1. Ti–N bond cleavage in Ti(OH)3-NHTi(OH)3 (a cluster model of an oxidized titanium nitride surface) by HF in aqueous solution, with 3 extra explicit water molecules and 1 M etchant, route where the new group first attaches to the metal: ωB97M-V/SMD//B3LYP-D4 (remark: this method missed its lab check; the metal has fewer neighbors than in many solids, so may react far more easily than its film; the metal may hold too few waters; ωB97M-V's barriers on metals are below measured ones; forms with a further bridge, which can be much lower, were left out) gas-phase electronic term ΔE‡_gas of the Gibbs energy of activation at 25 °C -19.7 kJ/mol, implicit solvation contribution to the free energy barrier at 25 °C 63.0 kJ/mol, vibrational zero-point term in the activation Gibbs energy at T = 25 °C -16.2 kJ/mol, thermal enthalpy component of the free energy barrier at 25 °C 3.2 kJ/mol, entropic component of the activation free energy (−TΔS, 25 °C) -7.9 kJ/mol
2. breaking of the Si-O bond in a cluster model of SiO2, Si(OH)3-OSiH3, on reaction with HF2⁻ in the aqueous phase, 1 further explicit water, etchant at 1 mol/L, associative path: ωB97M-V/SMD//B3LYP-D4 (remark: this method missed its lab check; with so few waters the separated reactants lie too high, so the etchant seems too reactive) gas-phase electronic term ΔE‡_gas of the Gibbs energy of activation at 25 °C -101.4 kJ/mol, implicit solvation contribution to the free energy barrier at 25 °C 73.5 kJ/mol, vibrational zero-point term in the activation Gibbs energy at T = 25 °C 13.7 kJ/mol, thermal enthalpy component of the free energy barrier at 25 °C -2.4 kJ/mol, entropic component of the activation free energy (−TΔS, 25 °C) 55.0 kJ/mol